At the r²SCAN level, substitutional rhenium on an palladium site in a-Pd80Si20 (mean value over the sites sampled) (remark: a learned potential made the glass) shows a Bader charge of Re of 0.17 e, a Bader volume of Re of 16.2 Å³, a magnetic moment of Re of 0 μB and a distance from Re to its nearest atom of 2.43 Å.
At the r²SCAN level, Re diffusion by exchange with a vacancy in Pd2Si (dipalladium silicide) in P-62m (occupying the Pd lattice site, associated with a missing Pd atom) shows a Bader charge of Re (at the transition state) of -0.31 e, a magnetic moment of Re (at the transition state) of 0.99 μB, a relaxation volume (at the transition state) of -0.2 Å³, a shortest Re-Si distance (at the transition state) of 2.36 Å and a shortest Re-Pd distance (at the transition state) of 2.81 Å.
According to r²SCAN, interstitial Re in NiSi2 in Fm-3m has a Bader charge of Re of -0.61 e, a magnetic moment of Re of 0 μB, a relaxation volume of 13.2 Å³, a shortest Re-Si distance of 2.48 Å and a shortest Re-Ni distance of 2.73 Å.
According to r²SCAN, a Re dopant on a Sc site (Re_Sc) in Al3Sc (scandium trialuminide) in Pm-3m has a Bader charge of Re of -3.64 e, a magnetic moment of Re of 0 μB, a relaxation volume of -9.9 Å³ and a shortest Re-Al distance of 2.64 Å.
At the r²SCAN level, Re migration by the interstitial mechanism in Mo2C in Pbcn (axes a < c < b) shows a Bader charge of Re (in the lowest state) of 0.26 e, a magnetic moment of Re (in the lowest state) of 0 μB, a relaxation volume (in the lowest state) of 15.8 Å³, a shortest Re-C distance (in the lowest state) of 2.00 Å and a shortest Re-Mo distance (in the lowest state) of 2.39 Å.